CCSD(T)//ωB97X-D3(BJ) predicts that gaseous SeCl(NiPr2) (name: chloro(diisopropylamido)selenium) (remark: not checked against measurements) has an adiabatic electron affinity EA_ad (anion fragments into a weakly bound complex) of 1.81 eV and an anion VDE (anion is a weakly bound complex of fragments) of 4.26 eV.
r²SCAN ΔSCF on HSE06 geometries gives an In atom (bonded to 5 O at 2.06 to 2.23 Å; 3.0 Å from the defect's centre; 0.3 Å into the amorphous InGaZnO4 from the interface) at an O vacancy with added 2 H (charge +4; 0.2 Å into the amorphous SiO2 from the interface) in a stack of SiO2 on InGaZnO4 (both amorphous, model 2) (remark: atoms' shifts narrowly missed their lab check; one small model of the interface; atoms move off their sites; the passivant doesn't stay bonded at the defect; a final state kept from drawing electrons into an empty level) an In 3d binding energy shift relative to the average inside the defect-free amorphous InGaZnO4 of 1.86 eV.
LAK ΔSCF on r²SCAN geometries predicts that an N atom (bonded to 6 Ti at 2.11 to 2.27 Å; bonded to the added Ti; in the electrode's outer plane) at Ti on Al's site (2.2 Å into the amorphous Al2O3 from the electrode's outer plane) in a stack of amorphous Al2O3 sandwiched between TiN(001) electrodes with 5.2 additional O atoms/nm² (remark: atoms' shifts narrowly missed their lab check; one small model of the interface; the stack has a lower, rebuilt form) has a N 1s XPS peak position in binding energy (EF = 0, calibrated to one measured peak) of 396.61 eV and a N 1s XPS chemical shift from the mean line of the electrode interior in the defect-free stack of -0.63 eV.
r²SCAN+rVV10 gives an unsupported 6-cation-layer Hf0.5Zr0.5O2 (001) slab cleaved from the antipolar Pbca phase ((hkl) relative to a 10.0 Å × 5.2 Å × 5.1 Å cell, planes alternately Hf and Zr, adsorbate-free, 2 Y on Hf sites with 1 V_O per 53 Å² cell, dopants in the first cation layer) (remark: not checked against measurements; includes a lasting rearrangement of the host; the k-mesh can miss a band edge) an IP (surface near the dopants) of 6.85 eV, an ionization energy (IE) on the side opposite the dopants of 6.96 eV, an electron affinity χ on the dopant side of 2.99 eV, an electron affinity χ on the far side of the film of 3.10 eV and a computed band gap Eg (counting any surface states) of 3.87 eV.
r²SCAN with semicore states gives an O atom (bonded to 3 In at 2.00 to 2.04 Å) in a-InGaO (In:Ga = 2:1) (pristine structure from quench run 8) (remark: such values missed their lab check; a learned potential made the glass) a NQCC C_Q for ¹⁷O of 5.10 MHz.
r²SCAN molecular dynamics gives the recoil ejection of F from the surface of rearranged form of bare monoclinic HfO2(001), then modified (O replaced by 2 F: 0.9 per nm²) (kick along the outward normal to the F atom, which has 2 F-Hf bonds to the surface and is outermost, 1.06 nm² cell at 0 K) (remark: not checked against measurements; the fragment may still share charge with the slab where its flight was stopped; from the kinematics of one elastic head-on hit from behind, so not a sputtering threshold) an incident He ion energy Ei at which T_max reaches the recoil threshold of 14.5 eV, an incident Ne ion energy Ei at which T_max reaches the recoil threshold of 8.37 eV, an incident Ar ion energy Ei at which T_max reaches the recoil threshold of 9.57 eV, an incident Kr ion energy Ei at which T_max reaches the recoil threshold of 13.9 eV, an incident Xe ion energy Ei at which T_max reaches the recoil threshold of 18.9 eV and a minimum incident electron energy to transfer the threshold recoil energy of 67.9 keV.
CCSD(T)//ωB97X-D3(BJ) gives gaseous GaMe3(NHMe2) (name: (dimethylamine)trimethylgallium) (remark: not checked against measurements) an IE_v of 8.82 eV and an adiabatic IE of 7.75 eV.
PBEsol ΔSCF on HSE06+D3(BJ) geometries gives an added Cl atom (bonded to 2 Hf at 2.47 to 2.64 Å with an angle of 92°; 0.9 Å into the amorphous HfO2 from the interface) at an O dangling bond (backed by two Hf) with Cl in place of the O (charge 0; 0.9 Å into the amorphous HfO2 from the interface) in a stack of amorphous HfO2 film on a monolayer of WSe2 (remark: atoms' shifts narrowly missed their lab check; one small model of the interface) a Cl 2p3/2 binding energy referenced to the valence band maximum of monolayer WSe2, single-line calibrated of 198.40 eV.